Computed values

According to r2SCAN+rVV10, MoF6 adsorbed on hydroxylated monoclinic HfO2(-111), with 2.3 terminal OH and 2.3 bridging OH per nm² (1.31 nm² cell) (remark: not checked against measurements; includes a rearrangement of the surface; the adsorbed molecule has a nearly broken bond; the reference surface relaxed to a lower form) has a non-dissociative adsorption energy (negative if bound) of -2.74 eV.